{"formula": "orthorhombic BeCdSe₂", "sg": "No. 26", "case": "As(Se) (site 1 of 2), sublattice concentration 1/16", "xc": "HSE06", "ΔE_sub [eV]": 2.6}
{"formula": "orthorhombic ZnSiO₃ (zinc metasilicate)", "sg": "No. 72", "case": "Cu(Zn), sublattice concentration 1/8", "xc": "r2SCAN", "avg. dopant–NN distance (4 neighbors) [Å]": 1.940, "relative change in volume per atom [%]": -12.37}
{"formula": "Pb2SnS3", "sg": "Immm", "case": "(100) surface, 8.3 Å film", "xc": "PBEsol", "ionization energy [eV]": 4.5}
{"formula": "monoclinic AuCuSeS₃", "sg": "No. 11", "case": "(001)-oriented surface, film 7.6 angstroms in thickness", "xc": "HSE06", "theoretical E_g (direct) [eV]": 1.858}
{"formula": "orthorhombic ZrTiMo₂Ge₂", "sg": "No. 31", "xc": "rVV10", "remark": "doubtful: it includes the strain energy of another functional's geometry", "E_form [eV per atom]": -0.4}
{"formula": "tetragonal CaNi₄Sn₂", "sg": "No. 140", "xc": "rev-vdW-DF2", "density of electronic states g(E) within roughly 0.4 eV on either side of the Fermi level [states/eV per atom]": 0.675}
{"formula": "monoclinic TaWReS₆", "sg": "No. 8", "case": "nanosheet, 3-layer", "xc": "HSE06+D3(BJ)", "theoretical band-gap energy [eV]": 1.3}
{"formula": "monoclinic Mg₂Pb₅S₇", "sg": "No. 12", "case": "V(S) (q = 0) (site 3 of 4), 42-atom host supercell, chemical potentials taken from the elemental phases", "xc": "vdW-DF3-opt1", "remark": "doubtful: it includes the strain energy of another functional's geometry", "formation energy [eV]": 2.2}
{"formula": "cubic MgInBi", "sg": "No. 216", "case": "(110)-oriented surface, film 5.0 angstroms in thickness", "xc": "HSE06", "theoretical band-gap energy [eV]": 0.2}
{"formula": "monoclinic Sr₂Cu₂HfSe₅", "sg": "No. 12", "xc": "PBEsol", "E_form [eV per atom]": -1.3}
{"formula": "LiCa4B3N6", "sg": "Im-3m", "case": "Si substituting for B, 1 in 6", "xc": "r2SCAN", "unit cell dimension a [Å]": 7.175, "avg. dopant–NN distance (2 neighbors) [Å]": 1.612, "relative change in volume per atom [%]": 3.380}
{"formula": "orthorhombic RhPtPd₂Ga₂", "sg": "No. 26", "case": "(110)-oriented surface, film 7.2 angstroms in thickness", "xc": "HSE06", "remark": "doubtful: it includes the strain energy of another functional's geometry", "surface energy γ [J/m^2]": 1.8}
{"formula": "tetragonal MgHf₂In₃", "sg": "No. 123", "case": "(110)-oriented surface, film 6.6 angstroms in thickness", "xc": "r2SCAN", "electron work function [eV]": 4.1}
{"formula": "GdSI", "case": "Cl(S) in a sheet, sublattice concentration 1/12", "xc": "PBEsol", "net spin magnetic moment per cell [Bohr magnetons]": 83, "largest single-site spin moment (m_max) [Bohr magnetons]": 6.877}
{"formula": "B20 PtAl", "sg": "No. 198", "case": "Fe(Pt), sublattice concentration 1/16", "xc": "r2SCAN", "density of electronic states g(E) within roughly 0.4 eV on either side of the Fermi level [states/eV per atom]": 0.260, "spin polarisation near the Fermi level [%]": -28.56, "net spin magnetic moment per cell [Bohr magnetons]": 2.168, "largest single-site spin moment (m_max) [Bohr magnetons]": 2.169}
{"formula": "tetragonal Ir₂ZnGa", "sg": "No. 123", "xc": "vdW-DF-C09", "density of electronic states g(E) within roughly 0.2 eV on either side of the Fermi level [states/eV per atom]": 0.213, "average band velocity magnitude at E_F [10⁵ m/s]": 10.08}
{"formula": "titanium dioxide-II", "sg": "No. 60", "case": "La(Ti), sublattice concentration 1/8", "xc": "MACE-MPA-0+D3(BJ) (machine-learned potential)", "ΔE_sub [eV]": 1.1}
{"formula": "rhombohedral Hf₆O", "sg": "No. 148", "case": "Hᵢ (q = 0), supercell of 28 atoms, under oxygen-rich conditions", "xc": "r2SCAN", "formation energy [eV]": -0.3}
{"formula": "CaMg5Y4", "sg": "P4/mmm", "case": "neutral Y-on-Mg antisite (site 1 of 3), 40-atom cell, from the pure elements", "xc": "r2SCAN+D3(BJ)", "remark": "doubtful: it includes the strain energy of another functional's geometry", "formation energy [eV]": 0.9}
{"formula": "trigonal Nb₆FeSn₂", "sg": "No. 157", "xc": "r2SCAN", "density of electronic states g(E) within roughly 0.4 eV on either side of the Fermi level [states/eV per atom]": 0.713}
{"formula": "triclinic CuPbAsO₄", "sg": "No. 2", "case": "Cu(Pb) (q = 0), 28 atoms per supercell", "xc": "r2SCAN+rVV10", "net spin magnetic moment per cell [Bohr magnetons]": 1, "largest single-site spin moment (m_max) [Bohr magnetons]": 0.503}
{"formula": "Li2CdGe", "sg": "Fm-3m", "case": "(110) surface, 4.5 Å film", "xc": "r2SCAN", "remark": "doubtful", "electron work function [eV]": 3.5}
{"formula": "hexagonal MgAu₂Ga", "sg": "No. 194", "case": "(101̄0)-oriented surface, film 11.4 angstroms in thickness", "xc": "PBEsol", "electron work function [eV]": 4.3}
{"formula": "monoclinic SnPt₃Se₈", "sg": "No. 12", "case": "Ptᵢ (q = 0), 24 atoms per supercell", "xc": "r2SCAN+rVV10", "largest displacement of a host atom [Å]": 0.462}